Within r2SCAN+U, monoclinic mercury manganese chloride (HgMn₄Cl₈) [C2/m, No. 12] is found to have an energy above hull (E_hull) of 27 meV per atom, a ρ of 3.68 g/cc and a heat of formation with spin-orbit effects included of -1.478 eV per atom.
Within DFT (r2SCAN), rhombohedral indium fluoride (InF₃) [R3̄c, No. 167] is found to have a hole effective mass in the ab plane of 6.2 m_0 and a mh* along c of 5.1 m_0.